Simulation summary

HSE06 hybrid DFT predicts that a (11-20)-oriented slab of SnTi$_2$N (about 8 Å thick (on the ordered crystal's own axes), with Pb for the outermost Sn) has a DOS within ~0.2 eV of E$_F$ of 0.365 states/eV per atom.